At the r2SCAN level, the (001) face of GdN3W in #33 (remark: may be polar) shows a specific surface energy of 1.76 J/m2.

According to r2SCAN+rVV10, Cs2Li6Sb2Te in #166 has a shear modulus G of 12 GPa and an elastic modulus (E) of 27 GPa.

According to r2SCAN+rVV10, the (101) face of As5Mg2Sn2Tl in #81 has a specific surface energy of 0.75 J/m2.

At the r2SCAN+U level, Cu3Al4O8 in P-1 shows a density ρ of 4.83 g/cm^3.

According to r2SCAN, averaged at 300 K, over all directions, AlLiMgS4Zn in #82 has a direction-averaged hole mass of 1.38 m_0.

According to r2SCAN+rVV10, Fr2ZnO2 in I4/mmm has a ΔEf of -1.38 eV atom⁻¹.

At the HSE06 level, Ba2MgUO6 in Fm-3m shows a calculated band gap of 3.94 eV.

According to r2SCAN+U, Sr2V3O9 in Cc has a maximum local magnetic moment of 0.71 μB, a net magnetization of 0.00 T and an energetic preference for ferromagnetism over the lowest-lying alternative ordering of -4 meV per magnetic atom.